DFT results

YAlO3 in No. 167; DFT (PBE); minimum optical phonon frequency ω_min at the Γ point (imaginary modes negative): 18.25 cm^-1
ordered Sc0.75In0.25N in No. 123; DFT (PBE); lattice parameter a: 3.220 Å; c-axis lattice parameter: 9.176 Å; ρ_calc: 5.334 g/cm3; nearest-neighbor distance averaged over all atoms: 2.242 Å
InGaAlN3 in No. 9; DFT (PBE); calculated minimum direct energy gap: 1.586 eV
ZrMoC2 in No. 123, +0.75% uniaxial strain along [001]; DFT (PBEsol); average lateral strain: -0.121 %
B20 CoGe, at 15 GPa; SevenNet-0 (machine-learned potential); volume: 11.7 Å^3/atom
Sr2ZrRuO6 in No. 123; DFT (PBEsol) (remark: not the ground state; doubtful); electronic DOS in a window of about ±0.2 eV centered on the Fermi energy: 0.399 states/eV per atom; maximum local spin moment: 0.404 μB
Hf2Zr2C3N in No. 160, -0.75% uniaxial strain along [0001]; r2SCAN meta-GGA; electronic DOS in a window of about ±0.2 eV centered on the Fermi energy: 0.144 states/eV per atom
KLaO2 in No. 166, +2.4% biaxial strain in the (10-10) plane; DFT-LDA; minimum optical phonon frequency ω_min at the Γ point (imaginary modes negative): 79.40 cm^-1
MgCd5S3Se3 in Pm; DFT (PBEsol); hole eff. mass (directional harmonic avg.): 0.267 m₀
tetragonal BiOBr; GW (G0W0 from LDA); calculated minimum direct energy gap: 3.643 eV [lab value: smallest direct gap = 3.0 eV (293 K, optical absorption)]
InGaS2, sheet; r2SCAN meta-GGA (remark: without LO-TO splitting); maximum zone-center phonon frequency (no LO-TO splitting): 335 cm^-1
PtCu in P4/mmm, at 3 GPa; MEAM (force field); volume: 13.3 Å^3/atom
ordered BaZr0.5Ti0.5O3 in No. 38, -1% biaxial strain in the (100) plane; PET-MAD-S 1.6+D3(BJ) (machine-learned potential); E_strain: 2.317 meV per atom; average in-plane stress (σxx + σyy)/2 (tensile > 0): -2.702 GPa
Ba3Ir2CoO9 in P63/mmc; r2SCAN meta-GGA; net spin moment: 0.00 Bohr magnetons per atom
ZrNbN2 in No. 187, +3% biaxial strain in the (0001) plane; DFT (PBE); volume: 11.9 Å^3/atom
ordered Si0.5Ge0.5 in No. 194; GFN1-xTB (tight binding); K0: 104 GPa